We ran GGA-PBEsol on TiCs2F4Cl2 (space group No. 12) (at a pressure of 2 GPa) (remark: without LO-TO splitting) and found that its highest optical phonon frequency at Γ is 581 1/cm.
When CdNa2SiS2Se2 (space group No. 42) is calculated with GGA-PBEsol, the minimum optical phonon frequency ω_min at the Γ point (imaginary modes negative) is 43.35 1/cm.
We ran r2SCAN+SOC on W2Ta3 (space group No. 139) (with the lattice vectors of Ta3Nb2) and found that its DOS within ~0.2 eV of EF is 0.921 states/eV per atom.
We ran LAK on W4NbTa3 (space group No. 123) and found that its formation energy from the elements is -0.05 eV per atom.
We ran r²SCAN on CdB2O4 (space group No. 66) (uniaxial [100] strain of +1.6%, laterally clamped) and found that its mean NN distance is 1.614 angstrom, its shortest B–neighbor distance in the first coordination shell is 1.472 angstrom and its maximum first-shell bond length around boron is 1.508 angstrom.
When Au2LaCaAs2 (space group No. 164) is calculated with r²SCAN (remark: without LO-TO splitting), the highest optical phonon frequency at Γ is 183 1/cm.
When CoMn2Ge (space group No. 216) is calculated with HISS (remark: doubtful: the run may have ended in a false, metastable or unconverged electronic or spin state), the minimum optical phonon frequency ω_min at the Γ point (imaginary modes negative) is 140.4 1/cm.
We ran MACE-MPA-0 (machine-learned potential) on CuInSnTe4 (space group I-4) (remark: without LO-TO splitting) and found that its highest optical phonon frequency at Γ is 173 1/cm.
We ran GGA-PBEsol on Al2LiNaTe4 (space group No. 82) and found that its computed VBM–CBM gap is 2.38 eV.
When Zn2Sc (space group No. 74) (with the lattice vectors of TmZn2) is calculated with SevenNet-0 (machine-learned potential), the frequency of the highest optical mode at Γ in the computed cell is 159.3 1/cm.
We ran GGA-PBEsol on AgBaPO4 (space group No. 82) and found that its mean atomic volume is 18.5 Å³ per atom.
When In4As3Sb (space group No. 25) is calculated with HSE, the minimum optical phonon frequency ω_min at the Γ point (imaginary modes negative) is 44.72 1/cm.
When Cu2N2C2SO (space group No. 6) is calculated with rVV10, the density is 2.932 g/cm3, the mean NN distance is 1.421 angstrom, the a is 3.672 angstrom, the length of lattice vector b is 5.914 angstrom, the c-axis length is 5.929 angstrom and the conventional unit cell angle β is 91.92 degrees.
We ran BLYP on HfSiC2 (space group Pmc21) and found that its formation energy from the elements is -0.30 eV per atom.
When Cs2AgAlCl6 (space group Fm-3m) is calculated with GGA-PBEsol, the minimum optical phonon frequency ω_min at the Γ point (imaginary modes negative) is 54.04 1/cm, the average electronic part of the relative permittivity is 3.562, the static refractive index n(0) averaged over directions is 1.887 and the Δn (ne − no) is 0.000.
When CaLiCl3 (space group No. 161) is calculated with HSE, the computed VBM–CBM gap is 7.15 eV.